HSE06 on r²SCAN geometries predicts that the recoil ejection of SiH2 from the surface of (100) face of Si0.5Ge0.5, 2×1 reconstructed and covered with one hydrogen per dimer atom, after gaining 1.6 HCl units per square nanometer (kick along the outward normal to the group SiH2 as a whole, which has 1 Si-Si and 1 Si-Ge bonds to the surface and whose Si lies 1.87 Å below the highest atom, 1.22 nm² cell at 0 K) (remark: not checked against measurements) has a single-point removal energy of neutral SiH2 with no geometry optimization of 4.88 eV.